Computed values

HISS gives Fe2Pd2Al [#166] a total magnetic moment per atom of 1.33 μB/atom.
SOGGA predicts that C15 YbCo2 (remark: 4f moments left out) has a total magnetic moment per atom of 0.58 μB/atom.
r2SCAN+rVV10 gives AcCuF6 [#12] (under 5 GPa) a total magnetic moment per atom of 0.00 μB/atom.
DFT (PBEsol) gives VMoSSe3 [#156] a total magnetic moment per atom of 0.14 μB/atom.